Task: estimate the LDA on r2SCAN+rVV10 geometries result for an unsupported 6-cation-layer HfO$_2$ (101) slab cleaved from the tetragonal P42/nmc phase (indexed using lattice constants 3.6 × 3.6 × 5.2 Å, uncoated, 1 V_O and 2 Hf-site Y per lateral cell of 45 Å², dopants confined to the outermost cation plane) (remark: not checked against measurements; the doped film is only metastable).
Answer: dissolution energy of bixbyite Y$_2$O$_3$ with displaced host cations forming monoclinic HfO$_2$ -0.840 eV per Y and change in vacuum-level offset upon doping (face nearer the dopants minus far face) -0.16 eV

Task: estimate the PBEsol on r2SCAN+rVV10 geometries result for a substrate-free alpha-Al$_2$O$_3$ film (R$\bar{3}$c corundum) with (10$\bar{1}$0) orientation and 8 layers of cations (indexed on a 4.8 × 4.8 × 13.0 Å cell, 2×1 cell, bare, doped with 1 Y for Al per 123 Å² cell, dopants in the outermost cation layer) (remark: not checked against measurements).
Answer: solution energy (taking up bixbyite Y2O3 and giving off corundum) -0.375 eV per Y and change in vacuum-level offset upon doping (face nearer the dopants minus far face) -0.44 eV

Q: What does r2SCAN on r2SCAN+rVV10 geometries give for an unsupported 6-cation-layer ZrO$_2$ (101) slab cleaved from the tetragonal P42/nmc phase (3.6 × 3.6 × 5.2 Å cell setting, adsorbate-free, 2 Zr-site Y dopant(s) and 1 vacant O site(s) per 45 Å² cell, dopants at mid-thickness) (remark: not checked against measurements; the doped film is only metastable)?
A: The dissolution energy of bixbyite Y$_2$O$_3$ with displaced host cations forming monoclinic ZrO$_2$ is -0.124 eV per Y and the magnitude of the doping-induced change in the vacuum-level step is 0.05 eV.

Q: What does one-shot HSE06 on r2SCAN+rVV10 orbitals and geometries give for an unsupported 6-cation-layer Hf$_{0.5}$Zr$_{0.5}$O$_2$ (101) slab cleaved from the tetragonal P42/nmc phase (indexed on a 3.6 × 3.6 × 5.2 Å cell, Hf and Zr in alternate planes, bare, doped with 2 Y for Hf and 1 O vacancy per 45 Å² cell, dopants in the second cation layer) (remark: not checked against measurements)?
A: The dissolution energy of bixbyite Y$_2$O$_3$ with displaced host cations forming monoclinic HfO$_2$ is -0.744 eV per Y.